Formula & System & Method & Remark & ⁶⁷Zn quadrupole coupling constant (C_Q) [MHz] \\
\hline
amorphous InGaZnO$_{4}$ & Zn atom (bonded to 4 O; 2.86 Å from the defect) at interstitial H (charge -1; as a hydroxyl; nearest metals In at 2.5 Å, In at 2.5 Å, In at 2.6 Å, Zn at 2.9 Å and Ga at 3.1 Å) & LAK on r2SCAN geometries & such values missed their lab check; a learned potential made the glass; metals trap two of the electrons, and in HSE06 such forms are almost never as stable as charge +1; includes a lasting rearrangement of the glass & 26.0 \\